Simulation summary

According to DFT (PBEsol), NbAu2 (I4/mmm) (remark: doubtful) has a density of states within about 0.2 eV of the Fermi level of 0.604 states/eV per atom and a mean Fermi velocity of 7.003 10⁵ m/s.